crystal  symmetry  theory  result
TlBaPSe4  P2_1/m  r2SCAN+rVV10  V/N 29.6 Å³ per atom
Rh2NiSi  Fm-3m  DFT-r2SCAN  real part of the dielectric constant at a wavelength of 633 nm 3.9; imaginary part of the dielectric function at 633 nm 25